Computed values

Formula; Symmetry; Case; Method; Remark; Result
Sc2BC2; I4/mmm; r2SCAN structure; r2SCAN meta-GGA; -; "ρλ along the a axis at constant λ 20.6 ×10⁻¹⁶ Ω m²; (ρ₀λ)_c, constant mean free path 10.6 ×10⁻¹⁶ Ω m²; product of bulk resistivity and electron mean free path ρ0λ (constant λ, conductivity averaged over directions) 15.6 ×10⁻¹⁶ Ω m²"
NiSi; Pmmn; with the a axis shorter than b; RPBE; not checked against measurements; "ρλ along the a axis at constant λ 13.9 ×10⁻¹⁶ Ω m²; ρ₀λ product along b (constant mean free path approximation) 15.4 ×10⁻¹⁶ Ω m²; (ρ₀λ)_c, constant mean free path 10.7 ×10⁻¹⁶ Ω m²; direction-averaged ρ₀λ product (constant mean free path approximation) 13.0 ×10⁻¹⁶ Ω m²"
β-brass (ZnCu); Pm-3m, cubic; r2SCAN structure; DFT (PBEsol); -; resistivity–mean free path product, constant-λ approximation 7.08 ×10⁻¹⁶ Ω m²
AuGa2; Fm-3m; r2SCAN structure; r2SCAN + SOC; -; resistivity–mean free path product, constant-λ approximation 11.2 ×10⁻¹⁶ Ω m²
SrTl; Pm-3m; r2SCAN structure; DFT (PBEsol); -; resistivity–mean free path product, constant-λ approximation 13.7 ×10⁻¹⁶ Ω m²
MgLaSi₂; I4₁/amd, tetragonal; r2SCAN structure; r2SCAN + SOC; -; "ρλ along the a axis at constant λ 27.3 ×10⁻¹⁶ Ω m²; (ρ₀λ)_c, constant mean free path 58.1 ×10⁻¹⁶ Ω m²; product of bulk resistivity and electron mean free path ρ0λ (constant λ, conductivity averaged over directions) 33.2 ×10⁻¹⁶ Ω m²"
AlTiAu₂; Fm-3m, cubic; r2SCAN structure; LAK; the lattice has imaginary phonons at 295 K in one or more functionals; resistivity–mean free path product, constant-λ approximation 13.4 ×10⁻¹⁶ Ω m²
Cu₆Sr₂P₅; I4/mmm, tetragonal; r2SCAN structure; r2SCAN meta-GGA; -; "ρλ along the a axis at constant λ 27.6 ×10⁻¹⁶ Ω m²; (ρ₀λ)_c, constant mean free path 39.0 ×10⁻¹⁶ Ω m²; product of bulk resistivity and electron mean free path ρ0λ (constant λ, conductivity averaged over directions) 30.6 ×10⁻¹⁶ Ω m²"
OsSi₂; C2/m, monoclinic; r2SCAN structure, axes b < c < a; r2SCAN + SOC; it has a gap, or nearly one, in some functional, so may be no metal; product of bulk resistivity and electron mean free path ρ0λ (constant λ, conductivity averaged over directions) 148 ×10⁻¹⁶ Ω m²
Ni₂W₃N; P4₁32, cubic; r2SCAN structure; DFT (PBEsol); -; resistivity–mean free path product, constant-λ approximation 35.9 ×10⁻¹⁶ Ω m²
hexagonal ZrP; P6₃/mmc, hexagonal; r2SCAN structure; r2SCAN meta-GGA; -; "ρλ along the a axis at constant λ 21.5 ×10⁻¹⁶ Ω m²; (ρ₀λ)_c, constant mean free path 37.0 ×10⁻¹⁶ Ω m²; product of bulk resistivity and electron mean free path ρ0λ (constant λ, conductivity averaged over directions) 25.0 ×10⁻¹⁶ Ω m²"
B11 AgZr; P4/nmm, tetragonal; r2SCAN structure; DFT (PBEsol); -; "ρλ along the a axis at constant λ 11.9 ×10⁻¹⁶ Ω m²; (ρ₀λ)_c, constant mean free path 15.9 ×10⁻¹⁶ Ω m²; product of bulk resistivity and electron mean free path ρ0λ (constant λ, conductivity averaged over directions) 13.0 ×10⁻¹⁶ Ω m²"
Heusler SnNi₂Li; -; -; TASK; "not checked against measurements; the lattice has imaginary phonons at 295 K in one or more functionals"; resistivity–mean free path product, constant-λ approximation 7.33 ×10⁻¹⁶ Ω m²
ZnHf₂; I4/mmm, tetragonal; r2SCAN structure; HSE06 hybrid DFT; -; "ρλ along the a axis at constant λ 10.8 ×10⁻¹⁶ Ω m²; (ρ₀λ)_c, constant mean free path 22.6 ×10⁻¹⁶ Ω m²; product of bulk resistivity and electron mean free path ρ0λ (constant λ, conductivity averaged over directions) 13.1 ×10⁻¹⁶ Ω m²"
Pd₃NaSi₂; Imm2, orthorhombic; r2SCAN structure, axes c < a < b; DFT (PBEsol); -; "ρλ along the a axis at constant λ 32.2 ×10⁻¹⁶ Ω m²; ρ₀λ product along b (constant mean free path approximation) 24.5 ×10⁻¹⁶ Ω m²; (ρ₀λ)_c, constant mean free path 26.9 ×10⁻¹⁶ Ω m²; product of bulk resistivity and electron mean free path ρ0λ (constant λ, conductivity averaged over directions) 27.5 ×10⁻¹⁶ Ω m²"
B2 NiAl; Pm-3m; r2SCAN structure; DFT (PBEsol); -; resistivity–mean free path product, constant-λ approximation 7.25 ×10⁻¹⁶ Ω m²
epsilon1-Cu3Ge; Pmmn; r2SCAN structure, axes a < c < b; r2SCAN + SOC; -; "ρλ along the a axis at constant λ 8.61 ×10⁻¹⁶ Ω m²; ρ₀λ product along b (constant mean free path approximation) 9.25 ×10⁻¹⁶ Ω m²; (ρ₀λ)_c, constant mean free path 11.1 ×10⁻¹⁶ Ω m²; product of bulk resistivity and electron mean free path ρ0λ (constant λ, conductivity averaged over directions) 9.56 ×10⁻¹⁶ Ω m²"
potassium-intercalated graphite (KC₈); -; r2SCAN structure, axes a < b < c; DFT (PBEsol); -; "ρλ along the a axis at constant λ 13.3 ×10⁻¹⁶ Ω m²; ρ₀λ product along b (constant mean free path approximation) 13.5 ×10⁻¹⁶ Ω m²; (ρ₀λ)_c, constant mean free path 184 ×10⁻¹⁶ Ω m²; product of bulk resistivity and electron mean free path ρ0λ (constant λ, conductivity averaged over directions) 19.4 ×10⁻¹⁶ Ω m²"
SrAl2; Imma; r2SCAN structure, axes a < c < b; r2SCAN + SOC; -; "ρλ along the a axis at constant λ 35.2 ×10⁻¹⁶ Ω m²; ρ₀λ product along b (constant mean free path approximation) 83.2 ×10⁻¹⁶ Ω m²; (ρ₀λ)_c, constant mean free path 64.2 ×10⁻¹⁶ Ω m²; product of bulk resistivity and electron mean free path ρ0λ (constant λ, conductivity averaged over directions) 53.5 ×10⁻¹⁶ Ω m²"
PdLiH; P4/mmm, tetragonal; r2SCAN structure; r2SCAN meta-GGA; -; "ρλ along the a axis at constant λ 14.9 ×10⁻¹⁶ Ω m²; (ρ₀λ)_c, constant mean free path 14.6 ×10⁻¹⁶ Ω m²; product of bulk resistivity and electron mean free path ρ0λ (constant λ, conductivity averaged over directions) 14.8 ×10⁻¹⁶ Ω m²"
YPtSn; Pnma; r2SCAN structure, axes b < a < c; DFT (PBEsol); -; "ρλ along the a axis at constant λ 24.3 ×10⁻¹⁶ Ω m²; ρ₀λ product along b (constant mean free path approximation) 12.7 ×10⁻¹⁶ Ω m²; (ρ₀λ)_c, constant mean free path 25.1 ×10⁻¹⁶ Ω m²; product of bulk resistivity and electron mean free path ρ0λ (constant λ, conductivity averaged over directions) 18.8 ×10⁻¹⁶ Ω m²"
RuHfSi; P-62m, hexagonal; r2SCAN structure; LAK; -; "ρλ along the a axis at constant λ 46.8 ×10⁻¹⁶ Ω m²; (ρ₀λ)_c, constant mean free path 6.58 ×10⁻¹⁶ Ω m²; product of bulk resistivity and electron mean free path ρ0λ (constant λ, conductivity averaged over directions) 15.4 ×10⁻¹⁶ Ω m²"
Chevrel-phase Mo₆YS₈; R-3, rhombohedral; r2SCAN structure; r2SCAN + SOC; -; "ρλ along the a axis at constant λ 106 ×10⁻¹⁶ Ω m²; (ρ₀λ)_c, constant mean free path 23.0 ×10⁻¹⁶ Ω m²; product of bulk resistivity and electron mean free path ρ0λ (constant λ, conductivity averaged over directions) 48.2 ×10⁻¹⁶ Ω m²"
LuNi2Ge2; I4/mmm; r2SCAN structure; HSE06 hybrid DFT; -; "ρλ along the a axis at constant λ 12.4 ×10⁻¹⁶ Ω m²; (ρ₀λ)_c, constant mean free path 8.00 ×10⁻¹⁶ Ω m²; product of bulk resistivity and electron mean free path ρ0λ (constant λ, conductivity averaged over directions) 10.5 ×10⁻¹⁶ Ω m²"